First-principles data

optB88-vdW//PBE0-D3(BJ) predicts that the gas-phase reaction BHF2 → BF + HF (remark: the same calculation in ωB97M-V missed its lab check on main-group barriers) has an activation enthalpy of an individual reaction step at 298 K of 395.1 kJ mol⁻¹.

r2SCAN-D4//PBE0-D3(BJ) predicts that the gas-phase reaction Si(OMe)4 → SiH(OMe)3 + HCHO (remark: not checked against measurements) has a single-step barrier height in enthalpy at 298 K of 305.2 kJ mol⁻¹.

PBE0-D3(BJ) gives the gas-phase reaction Ir(hfac)(chd) + H2 → IrH(chd) + Hhfac (chd: 1,3-cyclohexadiene, hfac: hexafluoroacetylacetonato) (remark: not checked against measurements; the saddle lies below the separated products; oxidative addition wasn't searched) a one-step activation enthalpy at 298 K relative to the separated reactants of 81.6 kJ mol⁻¹ and an activation entropy at 298 K and 1 bar for a single step, relative to separated reactants of -105 J/(mol K).

ωB97M-V//PBE0-D3(BJ) predicts that the gas-phase reaction B(OEt)3 → B(OH)(OEt)2 + C2H4 (remark: not checked against measurements) has a single-step barrier height in enthalpy at 298 K of 272.5 kJ mol⁻¹, a ΔG^‡ for one step at 298 K, 1 bar of 268 kJ mol⁻¹, a ΔG^‡ for one step at 500 K, 1 bar of 266 kJ mol⁻¹ and a ΔG^‡ for one step at 700 K, 1 bar of 263 kJ mol⁻¹.

PW6B95-D3(BJ)//ωB97X-D3(BJ) gives the gas-phase reaction MoF6 + C6H5OH → Mo(OC6H5)F5 + HF (second reactant: a molecular model of a phenolic hydroxyl; surface modeled: an oxidised carbon mask, or a resist) (remark: not checked against measurements) an activation enthalpy ΔH‡ at 298 K for the singlet pathway from isolated reactants of 48.4 kJ mol⁻¹.

ωB97M-V//PBE0-D3(BJ) predicts that the gas-phase reaction BiH2Me → BiH + CH4 (remark: not checked against measurements; the products need a change of spin) has a single-step barrier height in enthalpy at 298 K of 151.7 kJ mol⁻¹, a ΔG^‡ for one step at 298 K, 1 bar of 150 kJ mol⁻¹, a ΔG^‡ for one step at 500 K, 1 bar of 149 kJ mol⁻¹ and a ΔG^‡ for one step at 700 K, 1 bar of 149 kJ mol⁻¹.

ωB97M(2)//PBE0-D3(BJ) predicts that the gas-phase reaction Nb(OEt)5 + H2 → NbH(OEt)4 + EtOH (remark: not checked against measurements; the saddle lies below the separated products) has a one-step activation enthalpy at 298 K relative to the separated reactants of 110.4 kJ mol⁻¹.

r2SCAN-D4//PBE0-D3(BJ) gives the gas-phase reaction ZnH(OiPr) → ZnH(OH) + propene (remark: not checked against measurements) a single-step barrier height in enthalpy at 298 K of 235.8 kJ mol⁻¹.

r2SCAN-D4//PBE0-D3(BJ) gives the gas-phase reaction WF4 + H2 → WHF3 + HF (remark: not checked against measurements; the saddle lies below the separated products; the products need a change of spin; oxidative addition wasn't searched) a one-step activation enthalpy at 298 K relative to the separated reactants of 118.6 kJ mol⁻¹.

CCSD(T)//PBE0-D3(BJ) gives the gas-phase reaction SiH2Cl2 + HF → SiH2FCl + HCl (remark: not checked against measurements; the barrier from the reactants' complex may be much higher) a one-step activation enthalpy at 298 K relative to the separated reactants of 110.9 kJ mol⁻¹.

PW6B95-D3(BJ)//ωB97X-D3(BJ) gives the gas-phase reaction MoOCl4 + C6H5OH → Mo(OC6H5)(OH)Cl4 (second reactant: a molecular model of a phenolic hydroxyl; surface modeled: an oxidised carbon mask, or a resist) (remark: not checked against measurements) an activation enthalpy ΔH‡ at 298 K for the singlet pathway from isolated reactants of 92.7 kJ mol⁻¹.

CCSD(T)//PBE0-D3(BJ) gives the gas-phase reaction ZnH(NEtMe) → ZnH2 + MeN=CHMe (remark: not checked against measurements) a single-step barrier height in enthalpy at 298 K of 160.0 kJ mol⁻¹.

ωB97M(2)//PBE0-D3(BJ) predicts that the gas-phase reaction AlHMe2 → AlMe + CH4 (remark: not checked against measurements) has a single-step barrier height in enthalpy at 298 K of 319.0 kJ mol⁻¹.

r2SCAN-D4//ωB97X-D3(BJ) gives the gas-phase ligand exchange Pt(acac)2 + AlH(CH3)2 → PtH(acac) + Al(acac)(CH3)2 (acac: acetylacetonate) (remark: not checked against measurements) an activation enthalpy ΔH‡ at 298 K for the singlet pathway from isolated reactants of -22.4 kJ mol⁻¹.

PBE0-D3(BJ)//ωB97X-D3(BJ) gives the gas-phase ligand-exchange reaction Si(OCH3)4 + AlH3 → SiH(OCH3)3 + AlH2(CH3O) (remark: not checked against measurements; the saddle lies below the separated products) an activation enthalpy ΔH‡ at 298 K for the singlet pathway from isolated reactants of -33.4 kJ mol⁻¹.

ωB97M-V//ωB97X-D3(BJ) gives the gas-phase oxidative addition Mo(CH2CHCH2)Cp(CO) + CH3CH2I → Mo(CH2CHCH2)(C2H5)CpI(CO) (remark: this method missed its lab check on activation energies; backside and radical paths weren't searched) an activation enthalpy ΔH‡ at 298 K for the singlet pathway from isolated reactants of 70.4 kJ mol⁻¹.

CCSD(T)//ωB97X-D3(BJ) (ωB97X-V for some structures) gives the gas-phase silylation MoOCl4 + SiHCl3 → MoO(SiCl3)Cl3 + HCl (remark: not checked against measurements; its basis overbinds saddles with such heavy atoms, so the barrier is probably too low) an activation enthalpy ΔH‡ at 298 K for the singlet pathway from isolated reactants of 135.0 kJ mol⁻¹.

r2SCAN-D4//PBE0-D3(BJ) predicts that the gas-phase reaction InH2(vinyl) → InH + C2H4 (remark: not checked against measurements) has a single-step barrier height in enthalpy at 298 K of 199.9 kJ mol⁻¹.

PBE0-D3(BJ)//ωB97M-V predicts that the gas-phase reaction Si2H6 → SiH2 + SiH4 (remark: the same calculation in ωB97M-V missed its lab check; the saddle lies below the separated products) has a single-step barrier height in enthalpy at 298 K of 172.1 kJ mol⁻¹.

PW6B95-D3(BJ)//ωB97X-D3(BJ) predicts that the gas-phase ligand-exchange reaction Nb(CH3)3Cl2 + SiH2Cl2 → Nb(CH3)2Cl3 + SiH2ClCH3 (remark: not checked against measurements) has an activation enthalpy ΔH‡ at 298 K for the singlet pathway from isolated reactants of 128.3 kJ mol⁻¹.

PBE0-D3(BJ) gives the gas-phase reaction SiI3N(CH3)2 → CH3NCH2 + SiHI3 (remark: the same calculation in ωB97M-V missed its lab check on main-group barriers) an activation enthalpy of an individual reaction step at 298 K of 285.0 kJ mol⁻¹ and an activation entropy ΔS‡ at 298 K, 1 bar, one step of -1 J/(mol K).

PW6B95-D3(BJ)//ωB97X-D3(BJ) predicts that the gas-phase protolysis SiH2I2 + N2H4 → SiH2INHNH2 + HI (remark: the same calculation in ωB97M-V missed its lab check on activation energies; the saddle lies below the separated products) has an activation enthalpy ΔH‡ at 298 K for the singlet pathway from isolated reactants of 12.7 kJ mol⁻¹.

RPBE//PBE0-D3(BJ) predicts that the gas-phase reaction SiCl(CH3)3 → Si(CH2)(CH3)2 + HCl (remark: the same calculation in ωB97M-V missed its lab check on main-group barriers; the saddle lies below the separated products) has an activation enthalpy of an individual reaction step at 298 K of 271.1 kJ mol⁻¹.

PW6B95-D3(BJ)//ωB97X-D3(BJ) gives the gas-phase reaction MoF6 + Si(NH2)4 → Mo(NH2)F5 + SiF(NH2)3 (second reactant: a molecular model of an amino group; surface modeled: silicon nitride) (remark: not checked against measurements) an activation enthalpy ΔH‡ at 298 K for the singlet pathway from isolated reactants of 8.7 kJ mol⁻¹.

ωB97M(2)//PBE0-D3(BJ) gives the gas-phase reaction In(tBu)3 → InH(tBu)2 + Me2C=CH2 (remark: not checked against measurements) a single-step barrier height in enthalpy at 298 K of 151.2 kJ mol⁻¹.

PBE0-D3(BJ) predicts that the gas-phase reaction MoHCl3(thf)2 → MoCl2(thf)2 + HCl (thf: tetrahydrofuran) (remark: not checked against measurements; the products need a change of spin) has a single-step barrier height in enthalpy at 298 K of 191.9 kJ mol⁻¹ and a ΔS^‡ for one step at 298 K, 1 bar of 26 J/(mol K).

CCSD(T)//PBE0-D3(BJ) predicts that the gas-phase reaction TiCl3(NHEt) → TiHCl3 + HN=CHMe (remark: not checked against measurements; the saddle lies below the separated products) has a single-step barrier height in enthalpy at 298 K of 186.6 kJ mol⁻¹.

PBE0-D3(BJ) gives the gas-phase reaction In(NMe2)3 → InH(NMe2)2 + MeN=CH2 (remark: not checked against measurements) a single-step barrier height in enthalpy at 298 K of 155.6 kJ mol⁻¹ and a ΔS^‡ for one step at 298 K, 1 bar of -6 J/(mol K).

CCSD(T)//ωB97X-D3(BJ) (ωB97X-V for some structures) predicts that the vapor-phase exchange reaction of RuCl4 with SiH3N(CH3)2 yielding Ru(N(CH3)2)Cl3 and SiH3Cl (remark: not checked against measurements; a ground state's spin is unsure; its basis overbinds saddles with such heavy atoms, so the barrier is probably too low) has an activation enthalpy ΔH‡ at 298 K for the singlet pathway from isolated reactants of -47.5 kJ mol⁻¹.

ωB97M(2)//PBE0-D3(BJ) gives the gas-phase reaction Ge(tBu)Cl3 → GeHCl3 + Me2C=CH2 (remark: not checked against measurements) a single-step barrier height in enthalpy at 298 K of 367.8 kJ mol⁻¹.

PBE0-D3(BJ) gives the gas-phase reaction HCHO → CO + H2 (remark: the same calculation in ωB97M-V missed its lab check on main-group barriers) an activation enthalpy of an individual reaction step at 298 K of 336.5 kJ mol⁻¹ and an activation entropy ΔS‡ at 298 K, 1 bar, one step of 8 J/(mol K).

r2SCAN-D4//PBE0-D3(BJ) gives the gas-phase reaction Ge(nPr)4 → GeH(nPr)3 + propene (remark: not checked against measurements) a single-step barrier height in enthalpy at 298 K of 338.3 kJ mol⁻¹.